Calculated properties

formula, space group, case, theory, result
orthorhombic magnesium silicon nitride, -, "substitutional Se on the N site (Se_N) (site 2 of 2), dopant: Se, 12.5%", PBEsol+D3(BJ), cell spin magnetic moment 0.982 μ_B; maximum local spin moment 0.137 μ_B
Al3NP2, P-4m2, "neutral N-on-P antisite (site 1 of 3), 48-atom cell", r2SCAN+D4, theoretical largest eigenvalue gap in the neighborhood of the Fermi level 0.692 eV; theoretical HOMO-LUMO energy gap ΔEHL 0.692 eV
Sr3BiS4, "I4/mmm, no. 139", "(100) facet, 9.0 Å thick film", HSE06, theoretical energy band gap 0.0 eV
BaAgBi, "P4/nmm, no. 129", "(100) facet, 5.0 Å thick film", SevenNet-0 (machine-learned potential), surface energy γ 0.4 J/m^2
SrLaAuIn, "F-43m, no. 216", "substitutional Ba on the La site (Ba_La), substitution level 1/8", HSE06, electronic DOS in a window of about ±0.4 eV centered on the Fermi energy 0.573 states/eV per atom
Cs2CuMnCl6, "I4/mmm, no. 139", -, PBEsol, maximum local spin moment 3.705 μ_B
Y2PTe, R-3m, -, LDA, formation energy per atom -1.7 eV atom⁻¹
Ti2TaBi, P4/mmm, "(110) surface, 4.9 Å film", HISS, theoretical energy band gap 0.0 eV
YRhAuAg, "Pmmm, no. 47", "substitutional Cd on the Ag site (Cd_Ag), substitution level 1/8", r2SCAN, substitutional energy 0.2 eV
LaPdIn, P-62m, "(10-10) surface, 19.7 Å film", HSE06, E_vac − EF 2.8 eV
Cs2NaTiF6, Fm-3m, "(110) surface, 12.3 Å film", LDA, ionisation energy 2.2 eV
Sr2Rh3Sb4, Fmmm, -, MACE-MPA-0 (machine-learned potential), VRH shear modulus G 21.64 GPa; isotropic Young's modulus in the Voigt–Reuss–Hill (VRH) scheme 55.73 GPa; Poisson's ratio νH in the Hill approximation 0.288; longitudinal sound speed in the polycrystalline material 3.174 km s⁻¹; polycrystalline transverse sound velocity 1.733 km s⁻¹; θD from the mean sound velocity 197.1 K